{"compound": "Cu₁₃Ga₂(03-1) surface", "space_group": "P-1", "method": "BEEF-vdW, on RPBE's structures", "remark": "relaxed again to a volume 8% larger than its try's", "ΔE_OH* (BEEF-vdW) [eV]": -0.04, "E_ads(Cl) from BEEF-vdW [eV]": -1.04, "difference in adsorption energies (Cl minus OH) at the BEEF-vdW level [eV]": -1.00}
{"compound": "Hf₃CSb(100) surface", "space_group": "Cmcm", "method": "BEEF-vdW, on RPBE's structures", "ΔE_OH* (BEEF-vdW) [eV]": -2.71}
{"compound": "ThCo2Ni3", "space_group": "Cmmm", "system": "(010) surface", "method": "BEEF-vdW, on RPBE's structures", "ΔE_OH* (BEEF-vdW) [eV]": -1.86, "E_ads(Cl) from BEEF-vdW [eV]": -2.63, "difference in adsorption energies (Cl minus OH) at the BEEF-vdW level [eV]": -0.78}
{"compound": "Mn₂Pd₆Cu(001) surface", "space_group": "P4₂/mnm", "method": "BEEF-vdW, on RPBE's structures", "ΔE_OH* (BEEF-vdW) [eV]": -0.10, "ΔE_OOH* (BEEF-vdW) [eV]": 3.52, "BEEF-vdW adsorption energy difference (OH minus OOH) [eV]": -3.62}
{"compound": "CuAu₆Zn₂(301) surface", "space_group": "P4₂/mnm", "method": "BEEF-vdW, on RPBE's structures", "ΔE_OH* (BEEF-vdW) [eV]": 0.17, "ΔE_OOH* (BEEF-vdW) [eV]": 3.45, "BEEF-vdW adsorption energy difference (OH minus OOH) [eV]": -3.28}
{"compound": "cubic Nb₃Sn(110) surface", "system": "slab: large", "method": "BEEF-vdW, on RPBE's structures", "ΔE_OH* (BEEF-vdW) [eV]": -2.14}
{"compound": "Nd₂Au₅Zn₅(013) surface", "space_group": "Pmmm", "method": "BEEF-vdW, on RPBE's structures", "ΔE_OH* (BEEF-vdW) [eV]": -2.04, "E_ads(Cl) from BEEF-vdW [eV]": -2.62, "difference in adsorption energies (Cl minus OH) at the BEEF-vdW level [eV]": -0.59}
{"compound": "Pd₂CuGa₆(01-11) surface", "space_group": "P-3m1", "method": "BEEF-vdW, on RPBE's structures", "remark": "relaxed again to a volume 8% larger than its try's", "ΔE_OH* (BEEF-vdW) [eV]": -0.18, "ΔE_OOH* (BEEF-vdW) [eV]": 3.07, "BEEF-vdW adsorption energy difference (OH minus OOH) [eV]": -3.26}